Computed values

Calculations on C10H4N2S2 (space group No. 2) ((010) in-plane biaxial strain of +0.5%) with r²SCAN+D3(BJ) yield a hole mass (harmonic mean over directions) of 1.803 m_e, an energy relative to the unstrained cell of 0.028 meV/atom and a mean in-plane stress, positive in tension of 0.099 GPa. Calculations on the cesium lithium yttrium iodide Cs2LiYI6 (space group No. 225) (under uniaxial strain of +2% in the [110] direction, other dimensions fixed) with HSE06 hybrid DFT (remark: doubtful) yield a hole mass (harmonic mean over directions) of 0.933 m_e. With r2SCAN meta-GGA, we obtain for the scandium bismuth oxide ScBiO3 (space group No. 9) (under uniaxial strain of +1.5% in the [001] direction, other dimensions fixed) (remark: doubtful) a hole mass (harmonic mean over directions) of 1.903 m_e. Calculations on ordered Al1.5Ga0.5Se3 (space group No. 8) ((001) in-plane biaxial strain of +3%) with DFT (PBEsol) yield a hole mass (harmonic mean over directions) of 0.518 m_e, an energy relative to the unstrained cell of 7.997 meV/atom and a mean in-plane stress, positive in tension of 1.625 GPa. Calculations on C9H5N (space group No. 2) with r²SCAN+D3(BJ) (remark: doubtful) yield a hole mass (harmonic mean over directions) of 3.209 m_e. Calculations on CS14 (space group No. 166) (under 0.5 GPa pressure) with r²SCAN+D3(BJ) yield a hole mass (harmonic mean over directions) of 2.478 m_e. Calculations on scheelite-type zirconium germanate (shear strain of +2.25% between the [100] and [001] directions) with r2SCAN meta-GGA (remark: doubtful) yield a hole mass (harmonic mean over directions) of 1.479 m_e. With GLLB-SC, we obtain for ordered Si0.5Sn0.5 (space group No. 82) ((001) in-plane biaxial strain of +0.8%) a hole mass (harmonic mean over directions) of 0.128 m_e. With SCAN+rVV10, we obtain for BaSr2Bi2O6 (space group I4/mmm) a hole mass (harmonic mean over directions) of 0.251 m_e. With BLYP+D3(BJ), we obtain for C8H8N2O2 (space group No. 15) (under 3 GPa pressure) (remark: doubtful) a hole mass (harmonic mean over directions) of 2.605 m_e. With r2SCAN meta-GGA, we obtain for NaHCl2 (space group No. 58) (under uniaxial strain of +4.5% in the [010] direction, other dimensions fixed) a hole mass (harmonic mean over directions) of 1.452 m_e, an energy relative to the unstrained cell of 3.704 meV/atom and a uniaxial stress, positive in tension of 1.274 GPa. With DFT-LDA, we obtain for the calcium lead sulfide CaPb2S3 (space group No. 139) a hole mass (harmonic mean over directions) of 0.154 m_e. With GFN1-xTB (tight binding), we obtain for HfTi7O16 (space group P1) (+1% uniaxial strain along [001]) a hole mass (harmonic mean over directions) of 2.687 m_e, an energy relative to the unstrained cell of 0.494 meV/atom and a uniaxial stress, positive in tension of 1.651 GPa. With DFT (PBEsol), we obtain for Sb4Ta2O11 (space group No. 2) (remark: doubtful: two programs disagree under PBEsol) a hole mass (harmonic mean over directions) of 3.097 m_e. With DFT-LDA, we obtain for C24H16S2 (space group No. 14) (under 0.5 GPa pressure) a hole mass (harmonic mean over directions) of 2.330 m_e. Calculations on the cesium mercury indium fluoride CsHgInF6 (space group No. 149) with r2SCAN meta-GGA (remark: doubtful: two programs disagree under PBEsol) yield a hole mass (harmonic mean over directions) of 7.893 m_e. With rVV10, we obtain for C6H6 (space group Pbca) (+2.25% biaxial strain in the (010) plane, other dimensions held) (remark: doubtful: the cell isn't fully relaxed) a hole mass (harmonic mean over directions) of 2.483 m_e, an energy relative to the unstrained cell of 0.625 meV/atom and a mean in-plane stress, positive in tension of 0.435 GPa. Calculations on strontium nickelate (space group No. 186) (-2.25% biaxial (11-20) strain at constant perpendicular cell length) with r2SCAN meta-GGA (remark: doubtful) yield a hole mass (harmonic mean over directions) of 3.847 m_e. With r2SCAN meta-GGA, we obtain for ordered RbZn0.5Hg0.5F3 (space group No. 225) (remark: doubtful) a hole mass (harmonic mean over directions) of 0.965 m_e. Calculations on CSe2 (space group P42/mnm) (at 3 GPa) with DFT-LDA (remark: doubtful) yield a hole mass (harmonic mean over directions) of 0.466 m_e. With LDA+U, we obtain for CaMnO3 (space group Cmcm) (remark: doubtful) a hole mass (harmonic mean over directions) of 3.959 m_e. With r2SCAN meta-GGA, we obtain for ordered Rb0.5Li0.5HBrCl (space group No. 5) (uniaxial strain ε = +1.2% along [010]) a hole mass (harmonic mean over directions) of 2.025 m_e. With r2SCAN meta-GGA, we obtain for Mg3Se2S (space group No. 6) (remark: doubtful) a hole mass (harmonic mean over directions) of 0.693 m_e. Calculations on Ge3SnHf2O9 (space group No. 123) (under 1.5 GPa pressure) with TPSS yield a hole mass (harmonic mean over directions) of 1.645 m_e. Calculations on Pb6SiSe8 (space group No. 216) with HSE06 hybrid DFT (remark: doubtful) yield a hole mass (harmonic mean over directions) of 0.979 m_e. Calculations on Ag2ZnSc2S5 (space group Cm) with DFT (PBEsol) (remark: doubtful) yield a hole mass (harmonic mean over directions) of 1.512 m_e. Calculations on C4H10N2O4 (space group No. 19) with r²SCAN+D3(BJ) yield a hole mass (harmonic mean over directions) of 4.114 m_e. Calculations on Ca3V2O8 (space group C2/m) (-0.75% uniaxial strain along [010]) with HLE16 (remark: doubtful) yield a hole mass (harmonic mean over directions) of 3.339 m_e. Calculations on InRbAsH (space group No. 186) with DFT (PBEsol) yield a hole mass (harmonic mean over directions) of 0.153 m_e. Calculations on NbOBrI2 (space group No. 12) ((010) in-plane biaxial strain of +1%) with r²SCAN+D3(BJ) yield a hole mass (harmonic mean over directions) of 1.090 m_e, an energy relative to the unstrained cell of 0.408 meV/atom and a mean in-plane stress, positive in tension of 0.308 GPa. With rVV10, we obtain for C4H11NO2Te (space group Pmn21) a hole mass (harmonic mean over directions) of 1.403 m_e, a shear modulus (Hill average) of 8.87 GPa, a Young's modulus (Hill average) of 21.58 GPa and a Poisson's ratio (Hill average) of 0.216. Calculations on CBr3F3Ge (space group No. 12) (under 3 GPa pressure) with rVV10 (remark: doubtful) yield a hole mass (harmonic mean over directions) of 1.557 m_e.